Q: What does GGA-PBE give for tantalum molybdenum sulfide (Ta$_{2}$MoS$_{8}$) (#65)?
A: The E$_{f}$ is -0.4 eV per atom.

Q: What does AM05 give for magnesium zinc oxide (Mg$_{5}$ZnO$_{6}$) (#12) (remark: doubtful: it includes the strain energy of another functional's geometry)?
A: The E$_{f}$ is -2.4 eV per atom.

Task: estimate the RPBE result for tungsten vanadium nitride (WV$_{7}$N$_{8}$) (#164) (remark: doubtful: it includes the strain energy of another functional's geometry).
Answer: E$_{f}$ -0.7 eV per atom

Q: What does GGA-PBE give for yttrium gallium aluminum nitride (YGa$_{2}$AlN$_{4}$) (#156) (remark: doubtful: it includes the strain energy of another functional's geometry)?
A: The E$_{f}$ is -0.8 eV per atom.

Q: What does revTPSS give for MnFe$_{2}$ intermetallic (#12) (remark: doubtful: it includes the strain energy of another functional's geometry)?
A: The E$_{f}$ is 0.0 eV per atom.

Q: What does MACE-MPA-0 (machine-learned potential) give for a two-dimensional structure of Sn$_{2}$ZrTe$_{4}$Se$_{2}$?
A: The E$_{f}$ is -0.5 eV per atom.

Task: estimate the optB88-vdW result for hafnium tantalum carbide (Hf$_{2}$TaC$_{3}$) (#12) (C2/m configuration, 44% heteroatomic pairs) (remark: doubtful: it includes the strain energy of another functional's geometry).
Answer: E$_{f}$ -1.0 eV per atom

Task: estimate the DFT-LDA result for NbMoSe2Te2 (P-6m2) (remark: doubtful: it includes the strain energy of another functional's geometry).
Answer: E$_{f}$ -0.5 eV per atom

Task: estimate the DFT-LDA result for WMoSe$_{2}$Te$_{2}$ (#156) (remark: doubtful: it includes the strain energy of another functional's geometry).
Answer: E$_{f}$ -0.4 eV per atom

Q: What does GGA-PBEsol give for cadmium hafnium oxide (CdHfO$_{3}$) (#8)?
A: The E$_{f}$ is -2.5 eV per atom.

Task: estimate the SCAN result for lead zirconium oxide (PbZrO$_{3}$) (#87) (remark: doubtful: it includes the strain energy of another functional's geometry).
Answer: E$_{f}$ -2.7 eV per atom

Q: What does PBE+U give for nickel tungsten oxide (Ni$_{3}$WO$_{6}$) (#146)?
A: The E$_{f}$ is -1.6 eV per atom.